Calculated properties

isolated S⁰–Pb⁰ atom pair, lowest-energy spin-unrestricted solution found by scalar-relativistic LDA (remark: unlike r2SCAN's) -> net number of unpaired electrons at 0.45 Å 2
β-silicon nitride (P63/m, no. 176), phosphorus replacing silicon adjacent to oxygen replacing nitrogen, charge +1, spin 1/2, on the N site with 3 Si at a mean 1.73 Å, about Cs symmetry, nucleus: N with 3 Si at 1.74 to 1.75 Å, 2.61 Å from the atom with the most spin by hybrid DFT (HSE06) (remark: this charge is never the stable one) -> PAW-sphere p spin population of the atom 0.036 electrons
a stack of orthorhombic Hf0.5Zr0.5O2 between W(001) electrodes with 6.0 more O per nm², interface 2 by DFT-PBEsol (remark: one small model of the interface; the same calculation in HSE06 failed its lab check) -> metal/oxide electron barrier height 1.40 eV
CHC adsorbate on IrSi(011) with Si termination, indexed with axes b < a < c by RPBE//rev-vdW-DF2 (remark: the same calculation in rev-vdW-DF2 missed its lab check) -> formation energy with CH4(g) and H2(g) as reference states 3.82 eV
product complex of the gas-phase reaction Al(CH3CH(CH3)O)(CH3)2 + SiF(OH)(OSiH3)2 → Al(OSiF(OSiH3)2)(CH3)2 + CH3CH(CH3)OH, singlet; second reactant: a molecular model of a silanol beside a fluoride; surface modeled: silica by ωB97X-D3(BJ) -> entropy relative to the separated reactants at 298 K and 1 bar -231.4 J/(mol K), Hirshfeld charge of the first reactant fragment 0.15 e
Zn at the Σ13 (510)[001] symmetric tilt grain boundary in bcc Mo, one solute atom per 0.76 nm² by DFT (r2SCAN) (remark: not checked against measurements) -> E_seg^FS (substitutional site in bulk Mo → most stable site on either fracture surface, negative = bound) -1.89 eV
YAG (yttrium aluminum garnet) (Ia-3d, no. 230), tungsten interstitial by hybrid DFT (HSE06) (remark: a lower state may be missing; spin-orbit coupling matters here, and is left out; less sure for a partly filled d or f shell; an unsure finite-size correction; the host's gap may be too narrow; this method missed its lab check) -> (6+/5+) thermodynamic transition level above the valence band edge 1.24 eV, (6+/5+) thermodynamic transition level below the conduction band edge 5.06 eV
cobalt (P63/mmc, no. 194), freestanding 1.39 nm thick membrane with (0001) surface orientation, made, 7 monolayers by r²SCAN on rescaled PBEsol geometries -> largest atomic moment, m_max 1.89 μB, lowest signed atom-resolved magnetic moment (positive along the largest moment) 1.81 μB, signed sum of atomic magnetic moments in the 7-atom cell 12.85 μB
TiCl4 on clean Ru(0001), not dissociated, surface concentration 0.99E14 cm-2 by r²SCAN+rVV10 (remark: this method missed its lab check) -> adsorbate binding energy Eb (more negative = stronger binding) -3.53 eV
glassy In2O3, O atom (neighbours In at 2.04 Å (which has 5 O), In at 2.12 Å (6 O), In at 2.13 Å (5 O); 2.6 Å from the defect) at an O vacancy (charge +2; the missing O was bonded to 4 In; nearest metals In at 2.3 Å, In at 2.5 Å, In at 2.5 Å, In at 2.6 Å and In at 3.1 Å), broadened by 1 eV, energy scale aligned to the experimental peak of ZnO by r²SCAN with a full core hole (remark: not checked against measurements; a learned potential made the glass) -> absolute height of the 1st of 3 peaks in the oxygen K-edge absorption spectrum 1.05 Mb, σ_peak (O K-edge, 2nd of 3 peaks) 0.77 Mb, absolute height of the 3rd of 3 oxygen K-edge absorption peaks 0.42 Mb
orthorhombic Pca2₁ ZrO2, stress-free, uniform polarization reversal with the polar and spacer layers swapping roles by DFT (r2SCAN) (remark: not checked against measurements; another path to the same state is lower) -> polarisation switching barrier 79.2 meV per formula unit
zincblende aluminum arsenide, hydrogen interstitial adjacent to a vacant arsenic site, lowest formation energy configuration for each q by hybrid DFT (HSE06) (remark: not checked against measurements) -> algebraically smallest eigenvalue of Pij, the elastic dipole tensor, in the 0 charge state (positive if the crystal expands) -13.4 eV, intermediate eigenvalue of the elastic dipole tensor in charge state 0 (positive for lattice expansion) -11.4 eV, largest eigenvalue of the defect force-dipole tensor at charge 0 (positive when the defect expands the lattice) -0.1 eV